Calculated properties

1. Ge1 Ni1 Pd1 [#129], (100) slab, t<sub>film</sub> = 7.3 Å: PET-OMAD-S (machine-learned potential) specific surface energy 1.69 J/m^2
2. Na3As-type Na<sub>3</sub>P, (0001) slab, t<sub>film</sub> = 4.4 Å: PBE+D3(BJ) (remark: doubtful: it includes the strain energy of another functional's geometry) specific surface energy 0.51 J/m^2
3. chalcopyrite AgGaS2 [I-42d], (110) surface, 4.0 Å film: AM05 (remark: doubtful: it includes the strain energy of another functional's geometry) specific surface energy 0.33 J/m^2
4. Ga1 In1 O3 [#148], (0001) slab, t<sub>film</sub> = 18.8 Å: DFT-PBE (remark: doubtful: it includes the strain energy of another functional's geometry) specific surface energy 1.09 J/m^2
5. CuPt-ordered InGaSb2 [R3m], (11-20) surface, 6.7 Å film: DFT-PBEsol specific surface energy 0.49 J/m^2
6. rutile TiO<sub>2</sub> [#136], (001) slab, t<sub>film</sub> = 7.4 Å: DFT (r2SCAN) (remark: doubtful: it includes the strain energy of another functional's geometry) specific surface energy 1.94 J/m^2 [measured: TiO2 (rutile, P42/mnm): mean surface energy = 2.2 J/m² (surface enthalpy)]
7. CrB-type YGe, (110) slab, t<sub>film</sub> = 12.0 Å: DFT-PBEsol (remark: doubtful: it includes the strain energy of another functional's geometry) specific surface energy 1.66 J/m^2
8. As2 Ge1 Mg1 [#33], (010) slab, t<sub>film</sub> = 12.6 Å: PET-OMat-S (machine-learned potential) specific surface energy 0.47 J/m^2